Calculated properties

Li2EuSiO4 in P3_121 by r2SCAN meta-GGA → valence-band separation E_v1 − E_v2 within the VBM spin channel 0.00 eV
FrCuInF6 in Imma by r2SCAN meta-GGA → valence-band separation E_v1 − E_v2 within the VBM spin channel 0.65 eV
lithium tetrafluoronickelate(II) in Imma by r²SCAN+U → valence-band separation E_v1 − E_v2 within the VBM spin channel 0.00 eV
MnInTaO6 in P4_2nm by r²SCAN+U → valence-band separation E_v1 − E_v2 within the VBM spin channel 0.24 eV
Na2MnN2 in Ibam by r2SCAN meta-GGA → valence-band separation E_v1 − E_v2 within the VBM spin channel 0.00 eV
AgCu2SiF8 in P-1 by r2SCAN meta-GGA → valence-band separation E_v1 − E_v2 within the VBM spin channel 0.95 eV, depth of the opposite-spin valence-band top below the VBM 1.24 eV
ordered CuW0.75Mo0.25O4 in P1 by r2SCAN meta-GGA → valence-band separation E_v1 − E_v2 within the VBM spin channel 0.01 eV
Tl3CdMn2F9 in P-3m1 by r²SCAN+U → valence-band separation E_v1 − E_v2 within the VBM spin channel 0.00 eV
Mg2Ni2Ta2O9 in P-3c1 by r²SCAN+U → valence-band separation E_v1 − E_v2 within the VBM spin channel 0.00 eV
Tl2CeSmS4 in P2/m by r²SCAN+rVV10 → valence-band separation E_v1 − E_v2 within the VBM spin channel 0.97 eV, depth of the opposite-spin valence-band top below the VBM 0.99 eV
potassium dithioferrate in C2/c by r2SCAN meta-GGA → valence-band separation E_v1 − E_v2 within the VBM spin channel 0.21 eV
TlCuPu2S4 in Cmcm by r2SCAN meta-GGA → valence-band separation E_v1 − E_v2 within the VBM spin channel 0.00 eV
Rb3CaMn2Cl9 in P-3m1 by r²SCAN+U+rVV10 → valence-band separation E_v1 − E_v2 within the VBM spin channel 0.00 eV
VMoO5 in P4/n by r²SCAN+U+rVV10 → valence-band separation E_v1 − E_v2 within the VBM spin channel 1.53 eV
Na3PaU2N6 in C2/m by r2SCAN meta-GGA → valence-band separation E_v1 − E_v2 within the VBM spin channel 1.09 eV
AgFeMo2O8 in C2/c by r²SCAN+U → valence-band separation E_v1 − E_v2 within the VBM spin channel 0.00 eV
Fr2MnPo2 in Ibam by r²SCAN+rVV10 → valence-band separation E_v1 − E_v2 within the VBM spin channel 0.05 eV
Rb3Cd2MnBr9 in P-3m1 by r²SCAN+U+rVV10 → valence-band separation E_v1 − E_v2 within the VBM spin channel 0.21 eV
Sm3MnGaS7 in P6_3 by r2SCAN meta-GGA → valence-band separation E_v1 − E_v2 within the VBM spin channel 0.00 eV
Sr2ScUO6 in P2_1/c by r²SCAN+U → valence-band separation E_v1 − E_v2 within the VBM spin channel 0.00 eV, depth of the opposite-spin valence-band top below the VBM 1.29 eV
PbCrPa2O8 in Cmmm by r2SCAN meta-GGA → valence-band separation E_v1 − E_v2 within the VBM spin channel 0.28 eV
KMn3FeO8 in Cm by r²SCAN+U → valence-band separation E_v1 − E_v2 within the VBM spin channel 0.18 eV
Ba2SrRhO6 in Fm-3m by r2SCAN meta-GGA → valence-band separation E_v1 − E_v2 within the VBM spin channel 0.10 eV
YFe2Br8 in Cm by r²SCAN+U+rVV10 → valence-band separation E_v1 − E_v2 within the VBM spin channel 0.11 eV